Computed values

ferroelectric o-phase (Pca21) Hf0.5Zr0.5O2 (001) layer between two grounded O-terminated IrO2 (100) contacts, 8 cation planes thick, ordered alloy, rutile IrO2 strained to fit the film, abrupt single-domain model, polarization counted from cubic fluorite, polarized from bottom to top, with one O vacancy in the outermost layer at the top interface, one per 79 Å², neutral cell by PBEsol on r2SCAN+rVV10 geometries (remark: not checked against measurements; the film became distorted at an interface) -> vacancy formation energy (relative to O2 at 0 K, uncorrected) 3.05 eV
ferroelectric o-phase (Pca21) Hf0.5Zr0.5O2 (001) layer between two grounded Ti-terminated TiN (111) contacts, 8 cation planes thick, ordered alloy, rock-salt TiN strained to fit the film, abrupt single-domain model, polarization counted from cubic fluorite, polarized from bottom to top, with one O vacancy between cation planes 1 and 2 from the bottom, on a site that is fourfold in the bulk, one per 79 Å², neutral cell by RPBE on r2SCAN+rVV10 geometries (remark: not checked against measurements; the film became distorted at an interface) -> vacancy formation energy (relative to O2 at 0 K, uncorrected) 5.29 eV
metal-ferroelectric-metal stack of (111)-oriented Pca2_1 Hf0.5Zr0.5O2 and Rh(111) electrodes at zero bias, 6 cation planes thick, ordered alloy, fcc Rh strained to fit the film, abrupt single-domain model, polarization counted from cubic fluorite, polarized from bottom to top, with one O vacancy in the outermost layer at the bottom interface, one per 45 Å², neutral cell by PBEsol on r2SCAN+rVV10 geometries (remark: not checked against measurements) -> vacancy formation energy (relative to O2 at 0 K, uncorrected) 2.84 eV
short-circuited metal-ferroelectric-metal capacitor with (001)-oriented Pca21 Hf0.5Zr0.5O2 and RhAl(110) electrodes, 8 cation planes thick, ordered alloy, CsCl-type RhAl strained to fit the film, abrupt single-domain model, polarization counted from cubic fluorite, polarized from bottom to top, with one O vacancy in the outermost layer at the top interface, one per 79 Å², neutral cell by r2SCAN+rVV10 (remark: not checked against measurements) -> vacancy formation energy (relative to O2 at 0 K, uncorrected) 4.28 eV, number of electrons that the defect gives the bottom electrode's own atoms (Bader) 0.01, number of electrons that the defect gives the top electrode's own atoms (Bader) 0.84
a shorted capacitor of polar (Pca21) Hf0.5Zr0.5O2 (001) between Si-ended MoSi2(001) electrodes, 8 cation planes thick, ordered alloy, tetragonal MoSi2 strained to fit the film, abrupt single-domain model, polarization counted from cubic fluorite, polarized from bottom to top, with one O vacancy in the outermost layer at the bottom interface, one per 53 Å², neutral cell by LDA on r2SCAN+rVV10 geometries (remark: not checked against measurements) -> vacancy formation energy (relative to O2 at 0 K, uncorrected) 4.41 eV
a shorted capacitor of polar (Pca21) Hf0.5Zr0.5O2 (111) between Ru(0001) electrodes, 6 cation planes thick, ordered alloy, hcp Ru strained to fit the film, abrupt single-domain model, polarization counted from cubic fluorite, polarized from bottom to top, with one O vacancy in the outermost layer at the bottom interface, one per 45 Å², neutral cell by PBEsol with a finer k-mesh on r2SCAN+rVV10 geometries (remark: not checked against measurements) -> vacancy formation energy (relative to O2 at 0 K, uncorrected) 3.49 eV
a shorted capacitor of polar (Pca21) Hf0.5Zr0.5O2 (001) between Mo(110) electrodes, 8 cation planes thick, ordered alloy, bcc Mo strained to fit the film, abrupt single-domain model, polarization counted from cubic fluorite, polarized from bottom to top, with one O vacancy in the outermost layer at the top interface, one per 79 Å², neutral cell by RPBE on r2SCAN+rVV10 geometries (remark: not checked against measurements) -> vacancy formation energy (relative to O2 at 0 K, uncorrected) 3.62 eV
orthorhombic (Pca2_1) HfO2(111) ferroelectric capacitor with Ru(0001) electrodes at zero bias, 6 cation planes thick, hcp Ru strained to fit the film, abrupt single-domain model, polarization counted from cubic fluorite, polarized from bottom to top, with one O vacancy just above cation plane 1 from the bottom (by its place in the cubic fluorite), on a site that is fourfold in the bulk, one per 45 Å², neutral cell by LDA on r2SCAN+rVV10 geometries (remark: not checked against measurements) -> vacancy formation energy (relative to O2 at 0 K, uncorrected) 5.08 eV
short-circuited metal-ferroelectric-metal capacitor with (001)-oriented Pca21 Hf0.5Zr0.5O2 and RuAl(110) electrodes, 8 cation planes thick, ordered alloy, CsCl-type RuAl strained to fit the film, abrupt single-domain model, polarization counted from cubic fluorite, polarized from bottom to top, with one O vacancy in the outermost layer at the top interface, one per 79 Å², neutral cell by r2SCAN+rVV10 (remark: not checked against measurements) -> vacancy formation energy (relative to O2 at 0 K, uncorrected) 3.99 eV, number of electrons that the defect gives the bottom electrode's own atoms (Bader) -0.04, number of electrons that the defect gives the top electrode's own atoms (Bader) 1.08